Computed values

Crystal; System; Functional; Remark; lg(k/s⁻¹) for the reaction starting from the adsorbed state, 250 °C
amorphous SiO2 surface with an OH density of 4.1 nm⁻²; "reaction [C5H13O2Si]* + Mo(PhEt)2 → [C5H13O2Si]Mo(PhEt)* + PhEt (Mo(PhEt)2 = bis(ethylbenzene)molybdenum) at a full inhibitor layer of trimethoxy(propyl)silane (bound by Si(nPr)(OMe)3 + H* → SiC5H13O2* + CH4O; 2.8 per nm²), less one molecule per cell,, 10 Pa gas pressure, 1.45 nm² cell"; transition-state theory on HSE06-D3(BJ)//r2SCAN+rVV10; "not checked against measurements; from a constrained structure, not a true saddle; one patch of a glass that a learned potential made; the constraint may raise the top; the slab has a lower form; with estimated vibrations"; -15.4